Within PBE, SnSiGe2 [I-42d] (-1% uniaxial strain along [001]) is found to have a lattice constant a of 5.924 Å, a lattice constant c of 11.60 Å, a density of 4.765 g/cm³, a mean distance to the nearest neighbour of 2.495 Å, a shortest distance from Ge to its first shell of neighbours of 2.438 Å and a longest distance from Ge to its first shell of neighbours of 2.667 Å.
wurtzite ZnSe [P63mc] (+1.6% uniaxial strain along [0001], other dimensions held) was studied in PBE, where its mean distance to the nearest neighbour equals 2.493 Å, its shortest distance from Zn to its first shell of neighbours equals 2.493 Å and its longest distance from Zn to its first shell of neighbours equals 2.515 Å.
Within LDA, a sheet of In3GaTe4 (on the lattice of In3GaSe4) (remark: doubtful) is found to have an ionization potential of 4.65 eV.
A freestanding sheet of Bi₂InSbTe₆ (isotropic in-plane strain of +1%) was studied in rSCAN, where its computed smallest direct gap equals 1.012 eV.
cubic perovskite strontium stannate was studied in PBEsol (remark: without LO-TO splitting), where its highest zone-center phonon equals 695 cm-1.
Within rSCAN, Ru₂CoNi [P4/mmm] is found to have a magnetic moment of 0.64 μB/atom.
Within PBEsol, MnNi₃F₈ [P2/m] (-2.4% (001) biaxial strain) is found to have a volume of 11.1 Å³/atom.
HgAg3 [Pm-3m] (on the lattice of HgTi3) was studied in PET-OMAD-S (machine-learned potential) (remark: without LO-TO splitting), where its highest zone-center phonon equals 167 cm-1.